Calculated properties

## NiPdAg2O4 (space group P2/m, No. 10)
DFT-HSE06 results
remark: doubtful: the cell and its end members may not have kept one structure
energy of mixing from PdAgO2 and NiAgO2 in the P2/m structure: 1.736 meV/atom